At the r²SCAN level, an O atom (bonded to 1 In and 3 Zn at 1.98 to 2.20 Å) in amorphous In-Zn oxide (In:Zn = 1:3) (defect-free, quenched sample 2) (remark: such values missed their lab check; a learned potential made the glass) shows a quadrupole coupling C_Q of ¹⁷O of -4.43 MHz and a field-gradient asymmetry η of 0.24.
According to HSE06, polar orthorhombic (Pca21) Hf0.5Zr0.5O2 with Ga on 6.25% of the cation sites and Ta on 6.25% of the cation sites (stress-free, one quasi-random Hf14Zr14Ga2Ta2O64 cell, single domain, axis 1 the long one and 3 along the polarization as counted from fluorite) (remark: not checked against measurements) has a piezoelectric constant e33 of -1.62 C/m², a piezoelectric constant e31 of -2.80 C/m², a piezoelectric constant e32 of -1.81 C/m², a piezoelectric constant e15 of -0.49 C/m² and a piezoelectric constant e24 of 0.67 C/m².
According to r²SCAN+rVV10, t-phase Hf0.25Zr0.75O2 (P42/nmc) with 3.12% Sr (cation-site basis) and 1.56% compensating O vacancies (O-site basis) (stress-free, one quasi-random Zr24Hf7SrO63 cell) (remark: the tetragonal cell is distorted, and is tetragonal only on average) has a mean Born effective charge of Sr of 2.61 e, a mean Born effective charge of Zr of 5.40 e, a mean Born effective charge of Hf of 5.28 e and a mean Born effective charge of O of -2.69 e.
At the r²SCAN + T-matrix and Boltzmann transport level, Ba on Al's site in α-Al2O3 (R-3c) (charge -1, Ba relaxed off the site, no free-carrier scattering, 1e20 defects/cm³) (remark: this method missed its lab check on dopants that give free carriers; the defect's scattering is probably a little low) shows a lattice thermal conductivity at 300 K (perpendicular to c) of 25.4 W/(m K) and a lattice thermal conductivity at 300 K (along c) of 26.4 W/(m K).
At the harmonic transition-state theory on optB88-vdW//rev-vdW-DF2 level, the Co(CO)(NO)* fragmentation step giving Co(CO)* + NO* on a CoAl(110) slab with an Al/Co mixed termination (remark: the same calculation in rev-vdW-DF2 missed its lab check on barriers; the saddle has no imaginary mode on a rigid slab) shows a log10 of the forward rate constant in s⁻¹ (200 °C) of 7.5, a log10 of the forward rate constant in s⁻¹ (300 °C) of 8.4, a log10 of the forward rate constant in s⁻¹ (400 °C) of 9.1 and a log10 of the backward rate constant in s⁻¹ (300 °C, per site at unit coverages) of 10.9.
At the r²SCAN-D4/SMD//B3LYP-D4 level, aqueous-phase Si–N bond cleavage by H2O in the silicon nitride model cluster Si(NH2)2F-NHSiH3 (3 further explicit waters, in pure water, associative path) (remark: this method missed its lab check) shows a Gibbs energy of the reactant complex relative to the separated reactants (25 °C) of 11.3 kJ/mol, a Gibbs energy of the first transition state relative to the separated reactants (Si-O forms, 25 °C) of 35.7 kJ/mol, a Gibbs energy of the first intermediate relative to the separated reactants (adduct, 25 °C) of 31.4 kJ/mol, a Gibbs energy of the second transition state relative to the separated reactants (3 H transfers, 25 °C) of 40.4 kJ/mol, a Gibbs energy of the second intermediate relative to the separated reactants (adduct, 25 °C) of -31.9 kJ/mol and a Gibbs energy of the third transition state relative to the separated reactants (H transfer, 25 °C) of 10.0 kJ/mol.
According to rev-vdW-DF2, the reaction Ta(CH3O)5(g) + 4 [Al(N(CH3)2)3]2(g) → Al3Ta(s) + 5 Al(N(CH3)2)2(CH3O)(g) + 14 CH3NCH2(g) + 7 H2(g) (remark: this method missed its lab check, putting depositions too far uphill) has an electronic reaction energy of 26.79 eV, a reaction free energy with each gas at 1 bar (200 °C) of 7.56 eV, a reaction free energy with each gas at 1 bar (300 °C) of 4.13 eV and a reaction free energy with each gas at 1 bar (400 °C) of 0.69 eV.
According to r²SCAN+rVV10//PBE0-D3(BJ), the gas-phase reaction Al(C2H5)2(acac) → AlH(C2H5)(acac) + C2H4 (acac: acetylacetonate) (remark: not checked against measurements) has a reaction enthalpy at 298 K of 129.0 kJ/mol.
At the PBEsol level, an adsorbed Ir monomer on Ti(0001) stretched biaxially by 3% shows a distance to the nearest Ti atom (at its lowest site) of 2.37 Å, a height above the clean surface's outermost atom (at its lowest site) of 1.61 Å and a magnitude of its Hirshfeld spin moment (at its lowest site) of 0.00 μB.
At the ωB97M-V//ωB97X-D3(BJ) level, gaseous nBuSH (name: 1-butanethiol) shows a vertical ionization energy of 9.13 eV and an adiabatic ionization energy of 8.96 eV.
According to r²SCAN on HSE06 geometries, a nearest-neighbor H_i–F_i pair in bixbyite In2O3 (charge +1, spin 1/2, about C1 symmetry, nucleus: In with 6 O at 2.09 to 2.24 Å, 2.24 Å from the atom with the most spin) (remark: the defect's images may have set the spin's place) has a quadrupole coupling eQVzz/h of ¹¹⁵In of 190 MHz and a net spin on the atom (in its Voronoi cell) of -0.004 electrons.
According to harmonic transition-state theory on RPBE//rev-vdW-DF2, the reaction SiF3* → SiF2* + F* on Ir(211) has a log10 of the forward rate constant in s⁻¹ (200 °C) of -1.1, a log10 of the forward rate constant in s⁻¹ (300 °C) of 1.3, a log10 of the forward rate constant in s⁻¹ (400 °C) of 2.9 and a log10 of the backward rate constant in s⁻¹ (300 °C, per site at unit coverages) of 5.7.
At the rev-vdW-DF2//r²SCAN+rVV10 level, SiMe3Cl adsorbed on bare monoclinic HfO2(-111) (coverage 0.76 per nm², reacted: split into SiC3H9 (on O) and Cl (on Hf), 1 Si-Cl bond opened) (remark: not checked against measurements; other products may be lower) shows a reactive adsorption energy from the gas (negative if exothermic) of -2.14 eV.
According to HSE06 on r²SCAN+rVV10 geometries, Al0.75Sc0.25N in the NaCl (B1) structure containing 50% gallium on the metal sites (stress-free, one quasi-random Ga24Sc12Al12N48 cell) (remark: the same calculation in r2SCAN+rVV10 missed its lab check) has an energy relative to the wurtzite phase of 425.4 meV per formula unit.
At the r²SCAN+rVV10 level, the band of the rock of CH3 bonded to C (the higher in wavenumber of 2 such; 2 modes per cell) at the reacting site after the step N-H* + Hf(MeCp)2Me(OMe) → N-Hf(MeCp)2(OMe)* + CH4 on (0001) surface of β-Si3N4 bearing 6.0 NH2 and 6.0 NH per square nanometer (1.5 nm² cell) (remark: such values missed their lab check in r2SCAN+rVV10; the product may have lower forms) shows a harmonic wavenumber of the band's lowest mode of 1041 cm-1 and a harmonic wavenumber of the band's highest mode of 1046 cm-1.
According to B2GP-PLYP-D3(BJ)//ωB97X-D3(BJ), the gas-phase dissociative electron attachment e⁻ + HfCp(OH) → HfCp⁻ + OH (remark: not checked against measurements; spin-contaminated) has a thermochemical threshold energy at 0 K of 5.49 eV.
According to r²SCAN+rVV10, the reaction SiMe3(NMe2) → SiMe3* + NMe2* (dissociative adsorption) on W(110) with a 0.5 ML p(2×1) O overlayer in threefold hollow sites (1.13 nm² cell) has a zero-point correction to the activation barrier (from the adsorbed state) of -0.02 eV, a zero-point correction to the transition-state energy (relative to the separated reactants) of -0.03 eV, a zero-point correction to the adsorption energy before reaction of -0.01 eV and a zero-point correction to the reaction energy (from the separated reactants to the product) of -0.01 eV.
At the PBEsol level, ZrO2:Sr (Pca2₁, 3.12% cation-site substitution, 1.56% of O sites vacant for charge balance) ((111) film at +3% biaxial strain, one quasi-random Zr31SrO63 cell) (remark: not checked against measurements) shows a theoretical band gap (counting any defect levels) of 3.57 eV.
According to ωB97X-D3(BJ), gaseous InClI (name: chloroiodoindium) has a Hirshfeld charge on the In atom of 0.43 e, a Hirshfeld charge on the Cl atom of -0.28 e, a Hirshfeld charge on the I atom of -0.16 e, a Hirshfeld spin population on the In atom of 0.62, a Hirshfeld spin population on the Cl atom of 0.14 and a Hirshfeld spin population on the I atom of 0.24.
At the B3LYP-D4/C-PCM level, intermediate 1 for Si-N cleavage of Si(NH2)2(OH)-NHSiH3 (Si3N4 cluster model) by NH3 in aqueous solution (3 further explicit waters, etchant at 1 mol/L, associative path; at this point: adduct) shows a Si-N distance (bond to the leaving group) of 1.744 Å.
According to HSE06 on r²SCAN geometries, an In atom (neighbours O at 2.10, 2.13, 2.18, 2.18 and 2.21 Å; nearest metal Ga at 3.00 Å; 2.24 Å from the defect) at an O vacancy (charge +1; the missing O was bonded to 4 In; nearest metals In at 2.1 Å, In at 2.2 Å, In at 2.6 Å, In at 2.6 Å and In at 3.7 Å) in In-Ga-Zn oxide (amorphous, 3:1:1 metal atomic ratio) (remark: a learned potential made the glass; it may ionize in a larger cell; this form is never the stable one in HSE06) has a net s spin on the atom (in its PAW sphere) of 0.032 electrons, a net p spin on the atom (in its PAW sphere) of 0.020 electrons and a net d spin on the atom (in its PAW sphere) of 0.006 electrons.
At the ωB97M-V//ωB97X-D3(BJ) level, gaseous VMe2 (name: dimethylvanadium) shows a change in the cation's energy on relaxing from the neutral's geometry (the cation is rearranged) of -1.25 eV and a change in the anion's energy on relaxing from the neutral's geometry of -0.14 eV.
According to HSE06 on r²SCAN geometries, an O atom (bonded to 2 Ga and 1 Zn; 2.77 Å from the defect) (the higher in coupling of 2 such) at an O vacancy holding one H (charge -1; as H on metal; the missing O was bonded to 1 In, 1 Ga and 1 Zn; nearest metals Ga at 1.7 Å, In at 2.1 Å, Zn at 2.5 Å, Ga at 2.9 Å and Ga at 3.1 Å) in In-Ga-Zn oxide (amorphous, 1:2:1 metal atomic ratio) (remark: such values missed their lab check; a learned potential made the glass; it may ionize in a larger cell; metals trap two of the electrons, and in HSE06 such forms are almost never as stable as charge +1) has a quadrupole coupling C_Q of ¹⁷O of 3.86 MHz.
According to LAK on r²SCAN geometries, an O atom (bonded to 4 In at 2.12 to 2.30 Å) in amorphous In-Ga-Zn oxide (In:Ga:Zn = 4:1:1) (defect-free, quenched sample 4) (remark: such values missed their lab check; a learned potential made the glass) has a quadrupole coupling C_Q of ¹⁷O of -1.36 MHz.